Simulation summary

According to TASK, the (100) surface of LaBS₃ (space group P2₁/m) (15.1 Å film) has a CBM depth below vacuum of 3.27 eV.
According to LDA, a neutral Ta-on-Mg antisite in Mg3TiTa3N8 (space group R-3m) (30-atom cell) (remark: doubtful: the average over energy may be far from the value at the Fermi level itself, and can even change the other way) has a near-Fermi-level density of states (DOS, window half-width ≈ 0.4 eV) of 0.217 states/eV per atom.
When bulk Ni2Si (Pnma) is measured, the band gap is 0 eV (metallic, no gap). According to PBEsol+DMFT, the (10-10) surface of Ni₂Si (space group P-62m) (5.5 Å film) has a theoretical electronic band gap of 0.00 eV.
At the GW (G0W0 from r2SCAN) level, Mo4S5Te3 (space group Pm) shows a theoretical widest band gap in the vicinity of the Fermi level of 1.021 eV and a theoretical ε(lowest unoccupied) − ε(highest occupied) of 1.021 eV.
At the optB88-vdW level, the (100) surface of LaTaGe (space group P4/nmm) (4.0 Å film) shows a workfunction of 2.58 eV.
According to HISS, the (010) surface of Ca₂AlSi (space group Amm2) (6.6 Å film) has a theoretical electronic band gap of 0.00 eV.
At the r2SCAN level, an In-for-Al substitution (site 1 of 3) in PtCuAl₆ (space group P4/mmm) (1 in 24) shows an energy of substitution of 0.76 eV.
At the HSEsol level, the (100) surface of CuTa₂O₆ (space group P-1) (3.6 Å film) (remark: not the ground state) shows a VBM depth below vacuum of 7.48 eV.